| Compound | System | Functional | Remark | Migration barrier for the domain-wall step through the defect, easier direction [eV] | Activation energy for the domain wall to step through the defect (harder direction) [eV] | Overall barrier to wall passage through the defect, lower-barrier direction [eV] | Ea for domain-wall motion past the defect (overall, hard direction) [eV] |
|---|---|---|---|---|---|---|---|
| nitrogen substituted on the oxygen site at the 180° domain wall on (110) in ferroelectric Pca2_1 HfO2 | with the tetragonal pattern reversed and the polar layers in register, charge -1, defect at (0.25, 0.75, 0.25) of the non-polar parent's cell, 3-fold O site, one defect per 73 Å² of wall, wall moving with oxygen crossing the cation plane | r2SCAN on r2SCAN+rVV10 geometries | not checked against measurements; depends on the cell's width; uncorrected for its images' field, which can attract the wall | 0.243 | 0.350 | 0.370 | 0.372 |